Calculated properties

## full-Heusler TiNi$_{2}$Sn(110) surface, slab thickness = 8.5 Å
HSE12s+SOC results
remark: doubtful: it includes the strain energy of another functional's geometry
surface energy: 1.83 J/m²

## monoclinic Bi1 Ca1 Cl1 O2(010) surface (P2$_{1}$/m), slab thickness = 6.1 Å
HSE06 results
mean distance to the nearest neighbour: 2.241 Å
distance between the film's outermost nuclei: 4.129 Å
shortest distance between two atoms: 2.035 Å

## tetragonal calcium lanthanum selenide Ca$_{4}$LaSe$_{5}$(001) surface (I4/mmm), slab thickness = 14.8 Å
r2SCAN results
calculated band gap: 0.00 eV

## orthorhombic Al3 As4 Ga2 Sb1 (Imm2)
LDA results
hole mass (harmonic mean over directions): 0.148 m_e

## monoclinic strontium copper nickel fluoride SrCuNiF$_{6}$(100) surface (C2), slab thickness = 8.1 Å
HLE16 results
magnetic moment: 0.33 μB per atom

## tetragonal Ba1 Ge1 P2 (I-42d)
LDA results
remark: doubtful: it includes the strain energy of another functional's geometry
formation energy: -0.59 eV per atom

## tetragonal intermetallic Nb$_{2}$RhCo (P4/mmm), V$_{Co}^{0}$ center, 32-atom supercell
r2SCAN results
density of states within about 0.4 eV of the Fermi level: 0.980 states/eV per atom

## monoclinic Ge1 Se2 Sn1 (Cm), Ge$_{Se}^{0}$ center (site 1 of 8), pure-element reservoirs, 48-atom supercell
PBEsol results
formation energy: 1.58 eV

## monoclinic niobium tungsten vanadium carbide Nb$_{3}$WV$_{2}$C$_{6}$ (Pm), Zr$_{Nb}$ center (site 3 of 3), on 1 of 6 sublattice sites
HSE06 results
substitution energy: -0.70 eV

## Pd8Al, (001) film, about 8 Å thick, with Ga for the outermost Al
HSE06 results
calculated band gap: 0.00 eV

## orthorhombic barium copper palladium oxide BaCu$_{2}$PdO$_{4}$ (Ama2)
PBEsol results
density of states within about 0.4 eV of the Fermi level: 0.553 states/eV per atom

## GeSbTe3 (P21/m), sheet, 1 layer
rVV10 results
work function: 5.09 eV

## Bi1 Na3 Sb2 Sr3, (10-10)-cut slab, approximately 14 Å thick, indexed in the ordered unit cell, with Ba on the outermost Sr sites
r2SCAN results
electron affinity: 1.68 eV

## hexagonal scandium palladium phosphide ScPdP(10-10) surface (P-62m), slab thickness = 22.6 Å
r2SCAN+SOC results
density of states within about 0.2 eV of the Fermi level: 0.364 states/eV per atom

## PdGeS4 (P2/m)
HSE06+D3 results
volume: 19.2 Å³ per atom

## HfTa4C5 (I4/mmm)
PET-OMat-S (machine-learned potential) results
formation energy: -0.72 eV per atom

## W4Mo3C7 (P-6m2)
PBEsol results
formation energy: -0.24 eV per atom

## tetragonal Ge1 Si4 (I4$_{1}$/amd)
HSE06 results
calculated smallest direct gap: 1.069 eV

## rhombohedral intermetallic Ti$_{3}$Mo$_{3}$Al$_{2}$ (R32)
LDA results
density of states within about 0.4 eV of the Fermi level: 1.104 states/eV per atom

## tin sesquisulfide, V$_{S}^{0}$ center (4-fold site) in a sheet, 30-atom supercell
r2SCAN results
electron affinity: 4.69 eV

## Al1 Na1 P2 Se6, nanosheet
HISS results
electron affinity: 3.57 eV

## BaPd2Ga (P63/mmc), (10-10) surface, 11.4 Å film
r2SCAN results
surface energy: 1.12 J/m²

## orthorhombic intermetallic SrCuZn$_{2}$Ga (Imm2)
PET-MAD-S 1.6 (machine-learned potential) results
bulk modulus: 60 GPa

## trigonal intermetallic Ca$_{3}$YAl$_{8}$ (P3m1), Sc$_{Ca}$ center (next to 12 Al and 4 Ca), on 1 of 9 sublattice sites
PBEsol results
substitution energy: -0.19 eV

## BaAuO2 (P63/mmc)
TM results
density of states within about 0.4 eV of the Fermi level: 1.107 states/eV per atom

## orthorhombic intermetallic MnFe$_{7}$(100) surface (Cmmm), slab thickness = 6.9 Å
PBEsol results
remark: doubtful
magnetic moment: 2.39 μB per atom

## ScPd5Te (P4/mmm), S substituting for Te, 1 in 4
MS-PBEl results
density of states within about 0.4 eV of the Fermi level: 0.365 states/eV per atom

## cubic intermetallic ScNi$_{4}$Ga (F-43m)
HSE06 results
density of states within about 0.4 eV of the Fermi level: 0.502 states/eV per atom

## orthorhombic intermetallic SrRh$_{2}$Ga$_{2}$ (Cmme), Si$_{Ga}$ center (4-fold site), on 1 of 12 sublattice sites
r2SCAN+D3(BJ)-ATM results
density of states within about 0.4 eV of the Fermi level: 0.391 states/eV per atom

## Cs2NiCl5 (I4mm), (100) surface, 18.0 Å film
LDA results
remark: doubtful: it includes the strain energy of another functional's geometry
surface energy: 0.19 J/m²

## trigonal manganese palladium platinum oxide MnPdPtO$_{6}$ (P312)
r2SCAN+rVV10 results
hole mass (harmonic mean over directions): 2.771 m_e
shear modulus (Hill average): 54.14 GPa
Young's modulus (Hill average): 134.2 GPa
largest spin moment on one atom: 2.915 μB
energy of mixing from MnPd2O6 and MnPt2O6 in the P-31m structure: -4.148 meV/atom
Poisson's ratio (Hill average): 0.239

## cubic intermetallic ZrIn$_{6}$ (Fm-3m), In$_{Zr}^{0}$ center, 28-atom simulation cell, In-rich chemical potentials
r2SCAN+SOC results
remark: doubtful: it includes the strain energy of another functional's geometry
formation energy: 1.05 eV